Computed values

compound	symmetry	system	method	density of states within about 0.4 eV of the Fermi level [states/eV per atom]
ScAuAl	P-62c	V<sub>Al</sub><sup>×</sup>, 36-atom supercell	vdW-DF3-opt2	0.498
Zr3Ti4N7	R-3m	C substituting for N (site 4 of 4), 4.76% C	HSE06 hybrid DFT	0.300